When a neutral germanium vacancy (next to 3 Ge and 1 Si) in Ge₃Si₂C [P3m1] (24 atoms per supercell) is calculated with HSEsol (remark: doubtful), the density of states within about 0.4 eV of the Fermi level is 0.216 states/eV per atom. We ran r²SCAN on cadmium incorporated on the gallium sublattice (site 3 of 4) in Ga₄AlPSb₄ [R3m] (1/12 substitution) and found that its density of states within about 0.4 eV of the Fermi level is 0.142 states/eV per atom. We ran GGA-PBEsol on the (11-20) surface of Ru3RhCo3 [R3m] (5.2 Å film) and found that its work function is 4.6 eV. When a neutral iron vacancy (14-fold site) in TiTa₂Fe₃ [P4/mmm] (24-atom simulation cell, with respect to the elemental phases) is calculated with r²SCAN (remark: doubtful), the formation energy is 1.8 eV. When a (112̄0) slab of Sc₄Ir₂Si [R3̄m] (11.3 Å thick film) is calculated with r²SCAN+SOC, the calculated band gap is 0.0 eV. When Ca₂Pd₂Bi [C2/c] is calculated with MS-PBEl, the density of states within about 0.2 eV of the Fermi level is 0.437 states/eV per atom. We ran r²SCAN+rVV10 on CaZr4Zn5 [P4/mmm] and found that its formation energy is -0.3 eV/atom. We ran GGA-PBEsol on ordered Ga₀.₄Al₀.₆Sb [I4̄m2] and found that its volume is 29 Å³/atom.